DFT results

[r²SCAN shifted to the HSE06 gap+SOC] ZnGaAlTe4 (I-4, #82): zero-frequency electronic refractive index = 2.85, ε∞ = 8.13, refractive index n (λ = 589 nm) = 3.26, zero-frequency electronic birefringence Δn(0) = 0.016, Δn(589 nm) = 0.083, direct optical absorption onset E_onset at 1 μm⁻¹ = 1.89 eV